Calculated properties

TiZrO₄ (space group P4̄m2) (at 3 GPa) was studied in DFT (PBEsol), where its volume equals 10 Å3/atom.
Within RPBE, magnesium germanium nitride (space group P3m1) is found to have a ΔHf of -0.3 eV atom⁻¹.